{"compound": "Rb3InH6", "space_group": "Fm-3m", "system": "on the lattice of Rb3RhH6", "method": "WC", "calculated minimum direct energy gap [eV]": 2.800}
{"compound": "wurtzite ZnO", "space_group": "P63mc", "method": "MGGAC", "calculated minimum direct energy gap [eV]": 1.322, "lab value": "band gap = 3.2 eV (bulk)"}
{"compound": "Cs2PdS2", "space_group": "Immm", "method": "MS2", "calculated minimum direct energy gap [eV]": 1.861}
{"compound": "Cl6 Pd1 S2", "space_group": "P-1", "method": "rVV10", "calculated minimum direct energy gap [eV]": 1.341}
{"compound": "Ca1 N1 O2 Sb1", "space_group": "Ima2", "method": "hybrid DFT (HSE06)", "calculated minimum direct energy gap [eV]": 2.155, "harmonic mean of the directional hole effective masses [m_0]": 1.459}
{"compound": "La1 Lu1 O3", "space_group": "P-6m2", "method": "LDA (VWN)", "calculated minimum direct energy gap [eV]": 2.003, "lab value": "La1 Lu1 O3 (perovskite, Pnma): optical gap = 5.6 eV"}
{"compound": "Ba2GeO4", "space_group": "Ama2", "method": "hybrid DFT (HSE06)", "calculated minimum direct energy gap [eV]": 5.277}
{"compound": "As1 P1 Ru1", "space_group": "Pmn2_1", "method": "rev-vdW-DF2", "calculated minimum direct energy gap [eV]": 0.879}
{"compound": "LiScNiSi", "space_group": "F-43m", "method": "mBJ", "calculated minimum direct energy gap [eV]": 1.025}
{"compound": "Cd2MgSe2Te", "space_group": "Immm", "system": "on the lattice of Pb2MgSe2Te", "method": "TASK", "calculated minimum direct energy gap [eV]": 0.394}
{"compound": "scheelite-type YVO4", "method": "DFT (LDA)", "calculated minimum direct energy gap [eV]": 2.722, "lab value": "YVO4 (I41/amd): band gap = 3.5 eV (host of activated phosphor)"}
{"compound": "Pb1 Sn4 Te5", "space_group": "I4", "method": "HISS", "remark": "doubtful: the cell's symmetry or starting geometry may have kept it from a lower structure", "calculated minimum direct energy gap [eV]": 0.465}
{"compound": "Br2 Cs2 I4 Na1 Rh1", "space_group": "C2/m", "method": "MGGAC", "calculated minimum direct energy gap [eV]": 2.145}
{"compound": "CaSnO2", "space_group": "Pmmn", "method": "hybrid DFT (HSE06)", "calculated minimum direct energy gap [eV]": 1.329}
{"compound": "Ac2 Br2 S1 Se1", "space_group": "P-4m2", "system": "+1% (001) biaxial strain", "method": "DFT (r2SCAN)", "calculated minimum direct energy gap [eV]": 3.639}
{"compound": "Ag1 Ba1 Cu1 Ge1 S3 Se1", "space_group": "P1", "method": "DD-r2SCANH", "calculated minimum direct energy gap [eV]": 1.974}